Simulation summary

reduced-density amorphous InGaZnO4 (ρ = 5.24 g cm⁻³), O atom (bonded to 2 In and 2 Zn; 3.36 Å from the defect) at an O vacancy holding one H (charge +1; as H on metal; the missing O was bonded to 1 In, 1 Ga and 1 Zn; nearest metals Ga at 1.6 Å, Zn at 2.1 Å, In at 2.5 Å, Zn at 3.0 Å and In at 3.6 Å) by LAK on r2SCAN geometries (remark: such values missed their lab check; a learned potential made the glass) -> oxygen-17 quadrupolar coupling C_Q -3.00 MHz